First-principles data

trigonal chromium titanium niobium nitride CrTiNbN3 [P-3m1, no. 164]
functional: GGA-PBEsol
net magnetic moment μ: 0.34 μB per atom

tetragonal cadmium cobalt oxide CdCoO3 [P4/mmm, no. 123], at 8 GPa
functional: GGA-PBE
net magnetic moment μ: 0.44 μB per atom

MoFeCuMg [P4mm]
functional: GGA-PBEsol
net magnetic moment μ: 0.59 μB per atom

T′-Nd2CuO4 [I4/mmm, no. 139], +1.8% shear strain between [100] and [001]
functional: GGA-PBE
net magnetic moment μ: 0.81 μB per atom

tetragonal calcium iron tantalum oxide Ca2FeTaO6 [P4/mmm, no. 123]
functional: LAK
net magnetic moment μ: 0.49 μB per atom

trigonal yttrium gadolinium oxide YGdO3 [P3m1, no. 156]
functional: GGA-PBEsol
net magnetic moment μ: 1.40 μB per atom

monoclinic vanadium platinum selenide VPtSe4 [C2/m, no. 12], -0.8% biaxial strain in the (100) plane
functional: RPBE
net magnetic moment μ: 0.20 μB per atom

orthorhombic Co3Pd intermetallic [Pmm2, no. 25]
functional: GGA-PBE
net magnetic moment μ: 1.35 μB per atom

hexagonal molybdenum vanadium sulfide MoVS4 [P-6m2, no. 187], +1% biaxial strain in the (0001) plane
functional: r²SCAN
net magnetic moment μ: 0.16 μB per atom

cubic CoPt intermetallic [Pm-3m, no. 221]
functional: LAK
net magnetic moment μ: 1.27 μB per atom
expt.: CoPt (CuAu type, P4/mmm): saturation moment per atom = 1 μB (0 K, ordered state)

trigonal CoPtNi intermetallic [P3m1, no. 156]
functional: GGA-PBEsol
net magnetic moment μ: 0.92 μB per atom

W3VS4Se4 [P-6m2]
functional: PBE+D3(BJ)
net magnetic moment μ: 0.06 μB per atom